Compound	Theory	Remark	Result
Al0.5Nb0.35Ti0.15O1.93 glass	r²SCAN+rVV10	a learned potential made the glass	phonon heat capacity Cv(100 K) in the harmonic approximation 0.209 J/(g K); phonon heat capacity Cv(150 K) in the harmonic approximation 0.341 J/(g K); phonon heat capacity Cv(200 K) in the harmonic approximation 0.450 J/(g K); phonon heat capacity Cv(250 K) in the harmonic approximation 0.536 J/(g K); phonon heat capacity Cv(300 K) in the harmonic approximation 0.602 J/(g K); phonon heat capacity Cv(400 K) in the harmonic approximation 0.690 J/(g K)
amorphous Zr58Si23Ti19 oxide	r²SCAN+rVV10	a learned potential made the glass	phonon heat capacity Cv(500 K) in the harmonic approximation 0.644 J/(g K); phonon heat capacity Cv(600 K) in the harmonic approximation 0.671 J/(g K)
amorphous La49Ti23Zr16Sc12 oxide	r²SCAN+rVV10	a learned potential made the glass; this method failed its lab check; its conductivities tend to be low	Allen-Feldman thermal conductivity at 100 K 0.412 W/(m K); Allen-Feldman thermal conductivity at 150 K 0.572 W/(m K); Allen-Feldman thermal conductivity at 200 K 0.686 W/(m K); Allen-Feldman thermal conductivity at 250 K 0.766 W/(m K); Allen-Feldman thermal conductivity at 400 K 0.890 W/(m K); Allen-Feldman thermal conductivity at 500 K 0.927 W/(m K)
amorphous Sn44Si29Zn15In12 oxide	r²SCAN+rVV10	a learned potential made the glass	dens. 5.281 g/cm³; elastic modulus (E) 98.827 GPa; average cation coordination number 5.102; average nearest-neighbor bond length 1.966 angstrom; formation energy per atom -2.077 eV/atom
non-crystalline Fe0.72B0.15W0.13	r2SCAN	a learned potential made the glass	dens. 9.518 g/cm³; average CN 12.285; average nearest-neighbor bond length 2.540 angstrom; formation energy per atom 0.145 eV/atom
amorphous Si oxynitride with 66% N	r²SCAN+rVV10	a learned potential made the glass; this method failed its lab check; its conductivities tend to be low	thermal conductivity at 300 K from Allen-Feldman theory 1.29 W/(m K); thermal diffusivity D at T = 300 K 0.638 mm²/s
amorphous La38Hf26Si19Al17 oxide	r²SCAN+rVV10	a learned potential made the glass	dens. 5.963 g/cm³; elastic modulus (E) 95.010 GPa; average cation coordination number 5.753; average nearest-neighbor bond length 2.180 angstrom; formation energy per atom -3.549 eV/atom
hafnium zirconium oxide glass (Zr/(Hf+Zr) = 0.44)	r²SCAN+rVV10	a learned potential made the glass	optical relative permittivity ε_opt 4.54; zero-frequency dielectric constant 23.8
Zn0.74Si0.26O1.26 glass	r²SCAN+rVV10	a learned potential made the glass	phonon heat capacity Cv(100 K) in the harmonic approximation 0.249 J/(g K); phonon heat capacity Cv(150 K) in the harmonic approximation 0.353 J/(g K); phonon heat capacity Cv(200 K) in the harmonic approximation 0.434 J/(g K); phonon heat capacity Cv(250 K) in the harmonic approximation 0.495 J/(g K); phonon heat capacity Cv(300 K) in the harmonic approximation 0.543 J/(g K); phonon heat capacity Cv(400 K) in the harmonic approximation 0.607 J/(g K)
amorphous Al72Si23Y5 oxide	a learned potential	-	dens. 2.907 g/cm³; number density (ρN) 81.472 atoms/nm³; average cation coordination number 4.441
silicon zirconium aluminum oxynitride glass (Zr/(Si+Zr+Al) = 0.24, Al/(Si+Zr+Al) = 0.2, N/(N+O) = 0.1)	r²SCAN+rVV10	a learned potential made the glass	phonon heat capacity Cv(500 K) in the harmonic approximation 0.798 J/(g K); phonon heat capacity Cv(600 K) in the harmonic approximation 0.843 J/(g K)
an amorphous solid of 70.1% TeO2, 24.9% WO3, 5.0% ZrO2 by moles	r²SCAN+rVV10	a learned potential made the glass; this method failed its lab check; its conductivities tend to be low	thermal conductivity at 300 K from Allen-Feldman theory 0.537 W/(m K); thermal diffusivity D at T = 300 K 0.256 mm²/s